Relaxed structures from a DFT study of Se on N's site at the threading edge (a-type) dislocation in GaN (P63mc)

They can include metastable forms and reference structures, such as a clean host or a free molecule. Learned potentials proposed many of the starting structures, and made any amorphous part.

The defect in the dipole's cell (Ga340N339Se, net moment 1 μB), relaxed in r2SCAN:
680
Lattice="27.1075 0 -0.0001 1.6682 27.6389 -0.0003 0 0 10.3674" pbc="T T T"
Ga 19.453 0.178 0.008
Ga 22.815 0.198 0.002
Ga 16.063 0.323 0.006
Ga 26.226 0.373 0.005
Ga 12.663 0.531 0.005
Ga 2.526 0.557 0.004
Ga 5.919 0.709 0.004
Ga 9.277 0.702 0.004
Ga 17.821 2.945 0.002
Ga 21.135 2.898 0.002
Ga 24.461 2.955 0
Ga 0.729 3.107 0.001
Ga 14.465 3.094 0.001
Ga 4.146 3.303 0.001
Ga 11.06 3.305 0
Ga 7.606 3.473 0.002
Ga 7.633 17.411 -0.001
Ga 10.712 17.372 0
Ga 15.392 19.965 0.002
Ga 2.944 20.06 0.001
Ga 12.313 20.106 0.002
Ga 6.062 20.157 0.001
Ga 9.194 20.172 0.001
Ga 28.233 22.713 -0.001
Ga 14.077 22.797 0
Ga 4.377 22.852 0.001
Ga 7.614 22.916 0.001
Ga 10.843 22.897 0.002
Ga 22.811 25.026 0.003
Ga 19.341 25.152 0.002
Ga 26.297 25.274 0.009
Ga 15.916 25.403 0.008
Ga 2.59 25.463 0.004
Ga 5.941 25.6 0.002
Ga 9.253 25.641 0.003
Ga 12.563 25.572 0.004
N 21.226 19.39 1.83
N 18.031 8.441 1.946
N 21.158 8.384 1.946
N 24.294 8.417 1.945
N 27.406 8.542 1.944
N 14.938 8.581 1.945
N 3.331 8.761 1.937
N 11.923 8.798 1.935
N 6.153 9.166 1.889
N 9.109 9.19 1.886
N 19.638 11.191 1.935
N 22.702 11.17 1.934
N 16.602 11.326 1.938
N 25.755 11.27 1.935
N 1.648 11.485 1.936
N 13.612 11.54 1.937
N 4.58 11.794 1.922
N 10.682 11.825 1.921
N 7.629 11.931 1.917
N 21.177 13.934 1.919
N 24.208 13.986 1.922
N 18.161 14.058 1.927
N 27.19 14.214 1.932
N 15.187 14.292 1.936
N 3.05 14.481 1.932
N 12.215 14.525 1.934
N 6.091 14.638 1.931
N 9.172 14.651 1.931
N 19.688 16.747 1.907
N 22.696 16.667 1.897
N 25.644 16.926 1.922
N 16.745 17.035 1.93
N 1.508 17.196 1.935
N 13.76 17.257 1.939
N 4.549 17.359 1.938
N 7.632 17.422 1.939
N 10.716 17.387 1.94
N 24.054 19.609 1.898
N 18.361 19.743 1.914
N 26.992 19.904 1.934
N 15.38 19.981 1.943
N 2.947 20.07 1.942
N 12.309 20.117 1.946
N 6.062 20.161 1.945
N 9.194 20.177 1.946
N 19.455 0.164 1.979
N 22.827 0.193 1.971
N 16.057 0.307 1.97
N 26.227 0.34 1.968
N 2.526 0.524 1.967
N 12.665 0.499 1.97
N 5.919 0.687 1.972
N 9.277 0.681 1.973
N 17.82 2.926 1.967
N 21.136 2.882 1.966
N 24.464 2.936 1.964
N 0.73 3.075 1.964
N 14.463 3.07 1.966
N 4.147 3.269 1.969
N 11.06 3.272 1.97
N 7.606 3.463 1.983
N 19.519 5.629 1.958
N 22.773 5.624 1.957
N 16.255 5.713 1.96
N 26.05 5.7 1.958
N 2.27 5.856 1.962
N 12.944 5.877 1.963
N 5.689 6.127 1.974
N 9.534 6.152 1.973
N 24.965 22.51 1.952
N 17.336 22.608 1.96
N 28.239 22.706 1.953
N 4.378 22.841 1.954
N 14.072 22.792 1.956
N 7.614 22.907 1.955
N 10.842 22.89 1.956
N 22.841 25.084 1.987
N 19.336 25.177 1.979
N 26.301 25.246 1.973
N 2.592 25.435 1.963
N 15.922 25.374 1.972
N 5.94 25.579 1.963
N 9.253 25.624 1.965
N 12.565 25.553 1.966
Se 21.129 22.118 2.112
Ga 22.652 18.476 2.528
Ga 19.752 18.572 2.533
Ga 19.47 2.023 2.597
Ga 22.81 2.041 2.596
Ga 16.108 2.152 2.596
Ga 26.181 2.176 2.596
Ga 12.72 2.343 2.598
Ga 2.476 2.359 2.598
Ga 5.904 2.542 2.601
Ga 9.303 2.539 2.6
Ga 21.143 4.727 2.593
Ga 17.868 4.772 2.593
Ga 24.428 4.776 2.593
Ga 0.642 4.908 2.594
Ga 14.559 4.909 2.592
Ga 4.035 5.101 2.599
Ga 11.178 5.11 2.597
Ga 7.601 5.326 2.635
Ga 19.577 7.471 2.592
Ga 22.737 7.465 2.591
Ga 25.893 7.537 2.592
Ga 16.436 7.553 2.593
Ga 1.903 7.677 2.594
Ga 13.338 7.7 2.593
Ga 4.926 7.888 2.595
Ga 10.333 7.91 2.593
Ga 21.165 10.219 2.588
Ga 18.082 10.278 2.59
Ga 24.257 10.252 2.589
Ga 15.039 10.422 2.59
Ga 27.321 10.379 2.59
Ga 3.219 10.599 2.588
Ga 12.047 10.637 2.587
Ga 6.135 10.957 2.587
Ga 9.132 10.976 2.586
Ga 19.639 13.017 2.581
Ga 22.705 12.995 2.58
Ga 25.757 13.098 2.584
Ga 16.612 13.161 2.586
Ga 1.645 13.324 2.586
Ga 13.63 13.382 2.586
Ga 4.609 13.605 2.589
Ga 10.662 13.634 2.589
Ga 7.634 13.727 2.589
Ga 21.175 15.746 2.563
Ga 24.228 15.8 2.573
Ga 18.151 15.88 2.576
Ga 27.205 16.047 2.583
Ga 15.188 16.131 2.585
Ga 3.071 16.307 2.588
Ga 12.203 16.35 2.59
Ga 6.104 16.453 2.59
Ga 9.166 16.467 2.591
Ga 25.606 18.745 2.579
Ga 16.802 18.862 2.585
Ga 1.464 19.028 2.588
Ga 13.804 19.089 2.591
Ga 4.527 19.186 2.59
Ga 7.631 19.247 2.591
Ga 10.735 19.214 2.592
Ga 18.739 21.466 2.635
Ga 26.694 21.713 2.588
Ga 15.623 21.801 2.583
Ga 2.796 21.893 2.588
Ga 12.424 21.944 2.59
Ga 6.012 21.99 2.589
Ga 9.221 22.007 2.59
Ga 24.643 24.318 2.606
Ga 17.561 24.437 2.6
Ga 28.057 24.524 2.594
Ga 14.194 24.622 2.594
Ga 4.3 24.671 2.591
Ga 7.605 24.742 2.592
Ga 10.889 24.725 2.593
Ga 22.829 26.95 2.599
Ga 19.381 27.04 2.589
Ga 26.233 27.081 2.598
Ga 15.984 27.215 2.597
Ga 2.532 27.264 2.596
Ga 5.92 27.419 2.595
Ga 12.602 27.396 2.596
Ga 9.263 27.469 2.595
Ga 7.637 8.446 2.717
Ga 23.653 21.299 2.681
Ga 21.06 24.411 2.652
N 16.444 7.548 4.537
N 19.579 7.47 4.539
N 22.735 7.465 4.539
N 25.885 7.534 4.537
N 1.886 7.668 4.532
N 13.36 7.688 4.532
N 4.895 7.862 4.522
N 10.371 7.882 4.521
N 7.641 8.152 4.51
N 21.164 10.21 4.53
N 24.261 10.241 4.53
N 18.077 10.265 4.531
N 15.034 10.405 4.531
N 27.329 10.362 4.53
N 3.231 10.578 4.527
N 12.04 10.617 4.526
N 6.153 10.912 4.504
N 9.12 10.934 4.503
N 19.63 13.002 4.52
N 22.709 12.98 4.519
N 16.599 13.144 4.526
N 25.774 13.078 4.522
N 1.667 13.299 4.526
N 13.616 13.361 4.529
N 4.629 13.579 4.52
N 10.649 13.61 4.521
N 7.637 13.705 4.516
N 21.17 15.726 4.498
N 24.249 15.776 4.505
N 18.137 15.87 4.512
N 27.226 16.021 4.521
N 15.181 16.116 4.528
N 3.089 16.286 4.527
N 12.193 16.331 4.53
N 6.113 16.438 4.527
N 9.163 16.452 4.528
N 22.705 18.43 4.451
N 19.721 18.566 4.468
N 25.619 18.72 4.509
N 16.823 18.87 4.526
N 1.471 19.012 4.532
N 13.809 19.075 4.537
N 4.532 19.176 4.535
N 7.633 19.24 4.536
N 10.736 19.204 4.537
N 23.542 21.337 4.549
N 26.68 21.719 4.546
N 15.64 21.806 4.544
N 2.793 21.898 4.546
N 12.43 21.946 4.548
N 6.013 21.995 4.546
N 9.223 22.011 4.546
N 19.469 2.041 4.562
N 22.806 2.053 4.561
N 16.107 2.183 4.558
N 26.179 2.205 4.557
N 2.476 2.392 4.56
N 12.719 2.374 4.562
N 5.905 2.565 4.57
N 9.301 2.561 4.57
N 21.144 4.739 4.551
N 17.871 4.786 4.552
N 24.424 4.79 4.551
N 0.636 4.93 4.551
N 14.565 4.929 4.552
N 4.03 5.128 4.561
N 11.182 5.135 4.561
N 7.605 5.334 4.594
N 18.856 21.582 4.569
N 20.985 24.306 4.618
N 24.623 24.34 4.573
N 17.551 24.467 4.566
N 28.049 24.549 4.558
N 14.193 24.64 4.558
N 4.298 24.692 4.554
N 10.89 24.74 4.555
N 7.605 24.758 4.554
N 22.802 26.932 4.575
N 19.379 27.075 4.559
N 26.227 27.11 4.563
N 2.531 27.297 4.559
N 15.982 27.251 4.562
N 5.922 27.445 4.56
N 12.6 27.421 4.562
N 9.263 27.49 4.561
Ga 24.04 19.606 5.144
Ga 19.451 0.192 5.192
Ga 22.818 0.206 5.193
Ga 16.048 0.351 5.194
Ga 26.226 0.373 5.189
Ga 12.658 0.536 5.19
Ga 2.526 0.557 5.188
Ga 5.919 0.709 5.187
Ga 9.275 0.702 5.188
Ga 21.137 2.903 5.186
Ga 17.82 2.951 5.186
Ga 24.462 2.957 5.186
Ga 0.729 3.106 5.185
Ga 14.46 3.103 5.185
Ga 4.146 3.303 5.185
Ga 11.058 3.307 5.184
Ga 7.605 3.473 5.186
Ga 19.521 5.64 5.181
Ga 22.772 5.636 5.181
Ga 16.26 5.725 5.179
Ga 26.045 5.712 5.179
Ga 2.263 5.87 5.175
Ga 12.95 5.89 5.174
Ga 5.69 6.154 5.171
Ga 9.528 6.183 5.169
Ga 18.033 8.436 5.181
Ga 21.159 8.383 5.181
Ga 24.293 8.414 5.181
Ga 27.402 8.532 5.182
Ga 14.944 8.569 5.182
Ga 3.324 8.742 5.181
Ga 11.933 8.778 5.18
Ga 6.187 9.111 5.161
Ga 9.081 9.135 5.158
Ga 19.635 11.183 5.179
Ga 22.705 11.162 5.178
Ga 16.596 11.313 5.18
Ga 25.763 11.256 5.18
Ga 1.66 11.465 5.178
Ga 13.605 11.52 5.178
Ga 4.602 11.766 5.175
Ga 10.664 11.797 5.175
Ga 7.631 11.906 5.173
Ga 21.175 13.924 5.172
Ga 18.155 14.049 5.177
Ga 24.218 13.972 5.176
Ga 27.208 14.191 5.176
Ga 15.175 14.273 5.178
Ga 3.07 14.458 5.178
Ga 12.2 14.502 5.18
Ga 6.1 14.621 5.179
Ga 9.166 14.634 5.18
Ga 22.701 16.65 5.161
Ga 19.694 16.742 5.164
Ga 25.658 16.905 5.17
Ga 16.744 17.023 5.179
Ga 1.52 17.174 5.179
Ga 13.752 17.235 5.183
Ga 4.557 17.345 5.182
Ga 7.634 17.411 5.183
Ga 10.711 17.372 5.184
Ga 18.409 19.741 5.196
Ga 26.982 19.885 5.177
Ga 15.393 19.965 5.188
Ga 2.945 20.061 5.183
Ga 12.314 20.106 5.187
Ga 6.062 20.157 5.184
Ga 9.195 20.172 5.185
Ga 24.922 22.485 5.165
Ga 17.292 22.637 5.208
Ga 28.228 22.712 5.178
Ga 14.071 22.798 5.188
Ga 4.375 22.852 5.183
Ga 7.614 22.916 5.185
Ga 10.842 22.897 5.186
Ga 22.829 25.06 5.221
Ga 19.279 25.26 5.224
Ga 26.295 25.272 5.194
Ga 15.903 25.414 5.194
Ga 2.589 25.463 5.188
Ga 5.94 25.6 5.186
Ga 9.252 25.641 5.187
Ga 12.56 25.574 5.188
Ga 21.26 19.234 5.283
Ga 20.428 22.557 5.292
N 21.134 2.879 7.149
N 24.457 2.927 7.149
N 0.728 3.073 7.148
N 19.52 5.629 7.142
N 22.772 5.623 7.141
N 16.256 5.714 7.144
N 26.048 5.697 7.143
N 2.269 5.855 7.146
N 12.943 5.88 7.147
N 18.031 8.443 7.13
N 21.159 8.385 7.13
N 24.293 8.417 7.129
N 27.405 8.541 7.128
N 14.939 8.584 7.129
N 3.331 8.761 7.12
N 11.924 8.8 7.119
N 6.153 9.166 7.073
N 9.109 9.19 7.07
N 19.639 11.196 7.119
N 22.702 11.173 7.118
N 16.604 11.333 7.122
N 25.754 11.271 7.12
N 1.648 11.483 7.119
N 13.614 11.543 7.121
N 4.58 11.793 7.106
N 10.682 11.825 7.105
N 7.629 11.93 7.1
N 21.177 13.944 7.103
N 24.205 13.992 7.108
N 18.167 14.074 7.112
N 27.192 14.209 7.115
N 15.19 14.298 7.119
N 3.05 14.48 7.116
N 12.216 14.526 7.117
N 6.091 14.637 7.114
N 9.172 14.651 7.115
N 22.691 16.686 7.079
N 19.703 16.787 7.087
N 25.65 16.913 7.104
N 16.753 17.052 7.117
N 1.509 17.193 7.119
N 13.762 17.257 7.123
N 4.55 17.359 7.122
N 7.633 17.421 7.123
N 10.718 17.387 7.124
N 21.253 19.521 7.073
N 24.081 19.567 7.064
N 18.377 19.79 7.107
N 27 19.9 7.119
N 15.38 19.986 7.126
N 2.952 20.07 7.125
N 12.31 20.116 7.13
N 6.064 20.161 7.129
N 9.194 20.177 7.13
N 20.484 22.474 7.132
N 24.992 22.507 7.122
N 17.285 22.625 7.146
N 28.25 22.708 7.133
N 4.381 22.842 7.137
N 14.063 22.791 7.142
N 7.614 22.907 7.139
N 10.839 22.89 7.14
N 2.591 25.435 7.147
N 5.94 25.579 7.147
N 9.251 25.624 7.148
N 12.56 25.555 7.15
N 19.448 0.158 7.16
N 22.807 0.167 7.161
N 16.051 0.319 7.158
N 26.223 0.336 7.152
N 2.524 0.524 7.151
N 12.661 0.506 7.154
N 5.918 0.687 7.155
N 9.275 0.682 7.157
N 17.821 2.926 7.151
N 14.46 3.075 7.15
N 4.146 3.269 7.153
N 11.058 3.275 7.154
N 7.605 3.463 7.167
N 5.688 6.127 7.158
N 9.533 6.154 7.157
N 22.802 25.004 7.181
N 19.28 25.22 7.175
N 26.295 25.238 7.157
N 15.903 25.388 7.154
Ga 22.658 18.491 7.735
Ga 19.76 18.623 7.736
Ga 18.86 21.583 7.725
Ga 19.471 2.016 7.78
Ga 22.801 2.025 7.779
Ga 16.106 2.157 7.782
Ga 26.178 2.172 7.78
Ga 12.718 2.346 7.782
Ga 2.475 2.359 7.782
Ga 5.904 2.542 7.785
Ga 9.302 2.54 7.785
Ga 21.143 4.725 7.777
Ga 17.869 4.772 7.777
Ga 24.424 4.771 7.776
Ga 0.641 4.907 7.777
Ga 14.558 4.912 7.777
Ga 4.034 5.101 7.783
Ga 11.177 5.112 7.781
Ga 7.601 5.326 7.819
Ga 19.577 7.472 7.776
Ga 22.736 7.465 7.775
Ga 25.891 7.535 7.776
Ga 16.436 7.554 7.776
Ga 1.903 7.676 7.778
Ga 13.339 7.702 7.777
Ga 4.926 7.887 7.778
Ga 10.333 7.911 7.776
Ga 21.165 10.221 7.772
Ga 18.083 10.281 7.774
Ga 24.256 10.253 7.773
Ga 15.041 10.426 7.774
Ga 27.32 10.379 7.774
Ga 3.219 10.598 7.772
Ga 12.048 10.639 7.771
Ga 6.136 10.957 7.771
Ga 9.133 10.976 7.77
Ga 19.641 13.023 7.766
Ga 22.703 12.998 7.765
Ga 25.755 13.1 7.769
Ga 16.617 13.17 7.77
Ga 1.646 13.321 7.77
Ga 13.633 13.385 7.77
Ga 4.61 13.604 7.772
Ga 10.664 13.634 7.773
Ga 7.635 13.727 7.773
Ga 21.173 15.758 7.751
Ga 24.222 15.807 7.762
Ga 18.165 15.904 7.762
Ga 27.209 16.039 7.768
Ga 15.197 16.14 7.769
Ga 3.073 16.305 7.772
Ga 12.206 16.35 7.774
Ga 6.105 16.453 7.774
Ga 9.167 16.466 7.775
Ga 25.629 18.722 7.768
Ga 16.822 18.892 7.77
Ga 1.472 19.026 7.772
Ga 13.809 19.09 7.775
Ga 4.53 19.185 7.774
Ga 7.632 19.247 7.775
Ga 10.736 19.213 7.775
Ga 26.723 21.712 7.773
Ga 15.626 21.806 7.777
Ga 2.803 21.893 7.772
Ga 12.422 21.945 7.774
Ga 6.014 21.99 7.773
Ga 9.22 22.007 7.774
Ga 20.964 24.216 7.753
Ga 24.634 24.302 7.79
Ga 17.539 24.444 7.782
Ga 28.056 24.524 7.777
Ga 14.188 24.623 7.777
Ga 4.3 24.671 7.775
Ga 7.604 24.742 7.776
Ga 10.887 24.726 7.777
Ga 22.794 26.896 7.784
Ga 19.377 27.042 7.795
Ga 26.225 27.073 7.781
Ga 15.98 27.223 7.782
Ga 2.531 27.264 7.78
Ga 5.919 27.419 7.779
Ga 12.601 27.398 7.78
Ga 9.262 27.47 7.779
Ga 7.638 8.446 7.9
Ga 23.788 21.238 7.856
N 22.684 18.457 9.641
N 19.715 18.56 9.649
N 19.469 2.03 9.746
N 22.803 2.047 9.743
N 16.114 2.165 9.745
N 26.179 2.205 9.74
N 2.476 2.392 9.744
N 12.721 2.37 9.746
N 21.144 4.736 9.735
N 17.871 4.782 9.735
N 24.423 4.788 9.734
N 0.636 4.93 9.735
N 14.568 4.923 9.737
N 4.03 5.128 9.744
N 11.184 5.133 9.745
N 16.445 7.547 9.721
N 19.58 7.469 9.723
N 22.735 7.464 9.722
N 25.885 7.534 9.72
N 1.886 7.669 9.716
N 13.361 7.686 9.716
N 4.894 7.863 9.706
N 10.371 7.881 9.704
N 7.641 8.152 9.694
N 21.164 10.21 9.714
N 24.26 10.242 9.714
N 18.078 10.265 9.715
N 15.035 10.404 9.715
N 27.327 10.363 9.714
N 3.23 10.578 9.71
N 12.04 10.616 9.71
N 6.153 10.913 9.688
N 9.12 10.933 9.686
N 19.632 13.004 9.703
N 22.708 12.982 9.702
N 16.601 13.145 9.709
N 25.769 13.083 9.706
N 1.664 13.3 9.71
N 13.616 13.36 9.712
N 4.628 13.579 9.704
N 10.649 13.61 9.704
N 7.637 13.705 9.7
N 21.169 15.731 9.681
N 24.233 15.791 9.691
N 18.146 15.874 9.696
N 27.221 16.023 9.706
N 15.181 16.114 9.711
N 3.087 16.286 9.711
N 12.194 16.331 9.714
N 6.112 16.438 9.711
N 9.163 16.452 9.712
N 25.611 18.727 9.699
N 16.815 18.866 9.71
N 1.47 19.012 9.715
N 13.806 19.075 9.721
N 4.532 19.176 9.719
N 7.633 19.24 9.72
N 10.735 19.204 9.721
N 23.577 21.351 9.689
N 18.841 21.569 9.697
N 26.687 21.72 9.731
N 15.643 21.806 9.741
N 2.795 21.898 9.73
N 12.43 21.947 9.733
N 6.013 21.995 9.73
N 9.223 22.011 9.73
N 21.019 24.158 9.727
N 28.05 24.549 9.742
N 14.197 24.639 9.743
N 4.299 24.692 9.738
N 10.891 24.74 9.739
N 7.606 24.758 9.738
N 26.227 27.11 9.745
N 15.986 27.243 9.748
N 2.531 27.298 9.742
N 5.922 27.445 9.744
N 12.602 27.42 9.746
N 9.264 27.49 9.745
N 5.906 2.565 9.753
N 9.302 2.56 9.754
N 7.605 5.334 9.778
N 24.629 24.338 9.757
N 17.558 24.457 9.755
N 22.795 26.911 9.756
N 19.399 27.022 9.763
Ga 20.745 22.189 10.01
Ga 6.187 9.111 10.344
Ga 9.082 9.134 10.342
Ga 22.682 16.685 10.347
Ga 19.704 16.766 10.349
Ga 24.026 19.607 10.345
Ga 18.407 19.755 10.338
Ga 19.521 5.638 10.365
Ga 22.771 5.635 10.365
Ga 16.261 5.723 10.363
Ga 26.044 5.712 10.362
Ga 2.263 5.871 10.359
Ga 12.952 5.887 10.357
Ga 5.69 6.155 10.355
Ga 9.529 6.182 10.353
Ga 18.033 8.435 10.364
Ga 21.159 8.383 10.364
Ga 24.292 8.414 10.364
Ga 27.401 8.533 10.365
Ga 14.945 8.568 10.365
Ga 3.324 8.742 10.365
Ga 11.934 8.776 10.363
Ga 19.635 11.184 10.362
Ga 22.704 11.164 10.362
Ga 16.597 11.314 10.363
Ga 25.761 11.26 10.363
Ga 1.659 11.465 10.362
Ga 13.605 11.519 10.362
Ga 4.601 11.766 10.359
Ga 10.664 11.796 10.358
Ga 7.631 11.906 10.357
Ga 21.175 13.931 10.354
Ga 24.212 13.983 10.358
Ga 18.157 14.053 10.357
Ga 27.205 14.193 10.361
Ga 15.176 14.272 10.36
Ga 3.069 14.458 10.362
Ga 12.201 14.502 10.364
Ga 6.1 14.621 10.363
Ga 9.166 14.634 10.363
Ga 25.65 16.908 10.356
Ga 16.748 17.022 10.356
Ga 1.518 17.174 10.363
Ga 13.754 17.235 10.366
Ga 4.556 17.345 10.366
Ga 21.24 19.437 10.361
Ga 26.981 19.886 10.363
Ga 24.939 22.498 10.363
Ga 17.34 22.618 10.358
